With HSE06 hybrid DFT, we obtain for HgZnMg3STe4 [Cm, #8] an electron effective mass of 0.19 m_e.
With DFT (PBEsol), we obtain for Ga2LiCo3 [P4/mmm, #123] a volume of 11.1 Å^3/atom.
With r2SCAN meta-GGA, we obtain for AlIn2PSb2 [Pm, #6] a mass density of 4.939 g cm⁻³, a mean nearest-neighbor separation of 2.586 Å, an a-axis length of 7.584 Å, a lattice parameter b of 4.383 Å, a lattice parameter c of 10.74 Å and a conventional unit cell angle β of 90.16 deg.
With r2SCAN+D4, we obtain for a 2D form of InBiSb2Se6 [Cm, #8] (1-layer) a theoretical energy gap of 1.00 eV.